Calculated properties

Calculations on an O atom (bonded to 2 In and 1 Zn; to 2 In and 2 Zn without the defect; 2.97 Å from the defect) at interstitial H (charge +1; as a hydroxyl; nearest metals Zn at 2.6 Å, In at 2.7 Å, In at 2.8 Å, Ga at 3.2 Å and Ga at 3.2 Å) in a-InGaZnO4 at a low density of 5.53 g/cm³ with DFT (r2SCAN) (remark: not checked against measurements; a learned potential made the glass; includes a lasting rearrangement of the glass; without the cell's charged background, about 0.2 eV higher per unit of positive charge; with the core hole its sign may differ) yield an initial-state O 1s binding-energy shift (relative to its element's mean in the defect-free film) of -0.70 eV and an initial-state O 1s binding-energy shift (relative to the same atom without the defect) of -0.52 eV.